Calculated properties

Task: estimate the RPBE//rev-vdW-DF2 result for the conversion of adsorbed Rh(acac)3 into adsorbed Rh(acac)2 plus adsorbed acac on Rh(111) covered beforehand with 1.3 acac per nm² (1.57 nm² cell, acac: acetylacetonate) (remark: any barrier to entering the layer is left out; DFT didn't follow the whole path; further bonds break past the saddle).
Answer: TS energy vs. gas-phase reactant 4.16 eV

Q: What does HSE06 give for the Ca_Ga-In_Ga associate in α-gallium nitride (charge 0, spin 1/2, about C1 symmetry, nucleus: In with 4 N at 2.07 to 2.12 Å, part of the defect, 4.89 Å from the atom with the most spin) (remark: the isotropic part lacks core polarization)?
A: The smallest-magnitude principal value of the ¹¹⁵In hyperfine tensor is -1.29 MHz, the intermediate-magnitude principal value of the ¹¹⁵In hyperfine tensor is -1.56 MHz and the ¹¹⁵In hyperfine A-tensor eigenvalue with the largest absolute value is -1.75 MHz.

Task: estimate the TASK on r²SCAN geometries result for ZnTe (F-43m) with Ga on 6.25% of the Zn sites (1.1×10²¹ cm⁻³) (periodic array of neutral dopants, at the undoped r2SCAN+rVV10 lattice, no spin-orbit coupling) (remark: not checked against measurements).
Answer: calculated centroid of the majority-spin Ga s-derived in-gap level, measured from the valence band maximum 1.83 eV, calculated minimum energy of the majority-spin Ga s impurity band in the band gap, measured from the valence-band edge 1.61 eV, calculated top of the majority-spin Ga s level in the gap above the valence band edge 1.90 eV, occupancy of the majority-spin Ga s-like gap state 100 % and Ga weight of the majority-spin Ga s gap level 31 %

Task: estimate the HSE06 result for the Nb_Hf-Sn_Hf associate in monoclinic hafnia [P2_1/c, No. 14] (charge -2, spin 1/2, about C1 symmetry, nucleus: Sn with 3 O at 2.15 to 2.25 Å, part of the defect, 3.22 Å from the atom with the most spin).
Answer: atomic spin population (Voronoi partitioning) -0.003 electrons and net s-electron spin within the atom's projector augmented-wave sphere -0.004 electrons

Task: estimate the finite-field PBEsol result for those unreacted O-H bonds that were held in place (5 per cell) around the step O-H* + Hf(MeCp)2Me(OMe) → O-Hf(MeCp)2Me* + MeOH on α-cristobalite SiO2(101) with 4.9 single silanols per nm² (1.6 nm² cell) (remark: not checked against measurements; each bond is taken as a local mode).
Answer: integrated molar absorption coefficient summed over their IR stretching bands (before the step, field normal to the surface) 35 km/mol

Q: What does RPBE//rev-vdW-DF2 give for NiCp adsorbed on Si-terminated NiSi2(111) precovered with 15.6 Si per nm² (in-plane cell area 1.15 nm²) (remark: the same calculation in rev-vdW-DF2 missed its lab check on clean surfaces)?
A: The formation energy, ΔE_form, using solid Ni, CH4 gas and H2 gas as references is 6.35 eV and the change in adsorption energy relative to the clean surface (positive = weaker binding) is 0.40 eV.

Task: estimate the rev-vdW-DF2 result for an ordered monolayer of the phosphonic acid C11H25O3P (R-PO(OH)2 → RPO3H* + ½ H2, R = undecyl) on bare Au(111) (4.58 molecules per nm², 1 per cell) (remark: this kind of calculation missed its lab check; such tilts were far too large; without the herringbone reconstruction).
Answer: polar angle of the tail axis measured from the substrate normal 38 degrees

Q: What does HSE06 on r²SCAN geometries give for an O atom (bonded to 2 In, 1 Ga and 1 Zn; 3.68 Å from the defect) at interstitial H (charge +1; as a hydroxyl; nearest metals Zn at 2.3 Å, Zn at 2.5 Å, Zn at 2.8 Å, Ga at 3.1 Å and Zn at 3.1 Å) in amorphous mixed oxide of indium, gallium and zinc in the atomic proportions 3:1:2 (remark: such values missed their lab check; a learned potential made the glass)?
A: The ¹⁷O QCC (C_Q) is -2.94 MHz.

Q: What does r²SCAN ΔSCF on r²SCAN+rVV10 geometries give for a C atom (bonded to 3 H and C) of intact adsorbed acetic acid on fluorinated anatase TiO2(101), with 5.2 terminal F and 5.2 bridging F per nm² (coverage 0.86 per nm²) (remark: its lab check passed, but had no case like this)?
A: The E_B(C 1s) (adsorbate-free surface E_vac = 0, calibrated to one experimental line) is 291.72 eV.

Q: What does ωB97M-V/SMD//B3LYP-D4 give for the aqueous reaction H2O2 + SiH(OH)2(NHSiH3) → SiH3(NH2) + SiH(OH)2(OOH) (undissociated molecules at 1 mol/L in pure water, no explicit solvent) (remark: checked against only a few measurements)?
A: The reaction free energy at 25 °C is -13.8 kJ mol⁻¹ and the change in electronic energy on reaction is -9.8 kJ mol⁻¹.

Q: What does r²SCAN ΔSCF on r²SCAN+rVV10 geometries give for a C atom (bonded to H and 2 C; one of 2 alike) of intact adsorbed InCp on bare Cu(111) (coverage 1.14 per nm²) (remark: its lab check passed, but had no case like this)?
A: The C 1s binding energy (referenced to the Fermi level, calibrated to one measured line) is 284.34 eV.

Q: What does PBEsol at r²SCAN's lattice give for Cu on Zn's site next to Si on Zn's site in wurtzite ZnO [P63mc] (charge +2, C1 symmetry, local vibrational mode: the 2nd highest of 4) (remark: its lab check passed, but had no case like this)?
A: The mode frequency (harmonic) is 790 cm^-1.

Q: What does DD-r²SCAN give for W_Ge in argutite (germania) (total magnetization (μB): 1 for q = +1, 2 for q = 0)?
A: The generalised configuration coordinate offset ΔQ between the +1 and 0 charge states is 0.87 amu^½ Å and the largest single-atom relaxation between charge states +1 and 0 is 0.05 angstrom.

Task: estimate the r2SCAN result for Ge on Y's site in cubic Y2O3 [Ia-3] (on the Y site with 6 O neighbours at a mean 2.28 Å, net spin 0 μB at charge +1 and 1 μB at charge 0) (remark: one charge is never the lowest (negative U); such values missed their lab check).
Answer: Franck–Condon relaxation energy in charge state +1 after a vertical transition from charge state 0 2.27 eV

Q: What does PBEsol on r²SCAN geometries give for Cd_Ni in Ni2Al3 [P-3m1, No. 164] (remark: not checked against measurements)?
A: The heat of solution of cadmium (references: bulk Cd and bulk Ni) is 2.49 eV.

Task: estimate the r2SCAN result for Hf0.25Zr0.75O2 in the tetragonal P42/nmc structure with Al replacing 12.5% of the cations, charge-balanced by vacancies on 3.12% of the O sites (0 GPa, Zr21Hf7Al4O62 quasirandom supercell, single configuration) (remark: the same calculation in r2SCAN+rVV10 missed its lab check; the tetragonal cell is distorted, and is tetragonal only on average).
Answer: average low-frequency dielectric constant at constant strain 26.7, minimum principal value of the static relative permittivity tensor at fixed strain 21.7, ε_2^S (static, ε_1^S ≤ ε_2^S ≤ ε_3^S, principal values) 27.8 and largest principal static relative permittivity ε^S 30.5

Task: estimate the DD-RSH-CAM result for Gd on Ba's site in tetragonal BaTiO3 [P4mm] (remark: the perfect host is probably unstable at 0 K; this method missed its lab check on levels).
Answer: photoluminescence linewidth at room temperature for recombination of a valence-band hole with the defect in charge state 0 0.74 eV

Q: What does binary-encounter-Bethe (BEB) theory on Hartree-Fock orbitals with an ωB97M-V threshold give for gaseous InF2 (name: indium difluoride) (remark: this method missed its lab check)?
A: The peak total electron-impact ionisation cross-section is 5.59 Å².

Task: estimate the HSE06 on r²SCAN geometries result for an O atom (bonded to 3 Ga; 3.00 Å from the defect) at interstitial H (charge +1; as a hydroxyl; nearest metals Ga at 2.3 Å, Ga at 2.4 Å, Ga at 2.7 Å, Ga at 2.7 Å and Ga at 3.0 Å) in am-Ga2O3 (remark: such values missed their lab check; a learned potential made the glass).
Answer: ¹⁷O QCC (C_Q) 4.66 MHz

Q: What does r²SCAN+rVV10 give for Co_i in 2H-molybdenum ditelluride [P6_3/mmc, No. 194]?
A: The d_NN(Co–Mo) at q = 0 is 2.34 angstrom and the d_NN(Co–Mo) at q = -1 is 2.34 angstrom.

Q: What does optB88-vdW//rev-vdW-DF2 give for CH3CH2OH(a) → CH2CH2OH(a) + H(a) on Ru(0001) precovered with 1.3 hexafluoroacetylacetonato ligands/nm² (1.59 nm² cell, hfac: hexafluoroacetylacetonate) (remark: the same calculation in rev-vdW-DF2 missed its lab check on clean surfaces' barriers; the clean surface's cell may differ in width)?
A: The transition-state destabilisation relative to the clean surface, both energies referenced to the gas (positive = less stable) is -0.41 eV.

Task: estimate the r2SCAN result for diffusive transport of phosphorus along the Rh(111)/TiN(111) coincidence interface (TiN terminated by N) (16:13 supercell match, relative rotation 13.9°, with the strain (-0.4% and -0.4%) applied to TiN) (remark: this method missed its lab check; an idealized interface).
Answer: P–V pair migration energy along [-101] (Rh sites) 1.13 eV and P–V pair migration energy along [1-21] (Rh sites) 1.13 eV

Q: What does r²SCAN with HSE06 band edges + a polaron self-interaction correction give for Na_Ga in ordered Ga0.25Al0.75P [P-43m, No. 215] (atomically ordered alloy) (remark: may be too deep; a charge may not be stable)?
A: The E(-/2-) - E_VBM is 1.08 eV and the E_CBM - E(-/2-) is 1.23 eV.

Task: estimate the rev-vdW-DF2 result for a 5-atom Re cluster adsorbed on Si(111) whose top Si atoms each carry one CH3 (lowest-lying isomer found, unreacted with the support) (remark: the same calculation in r2SCAN+rVV10 missed its lab check; rests on an intact structure that is metastable against reacting with the surface).
Answer: binding energy per atom relative to isolated adatoms (positive = bound) 3.79 eV and fragmentation energy into adsorbed clusters of 3 and 2 atoms 6.41 eV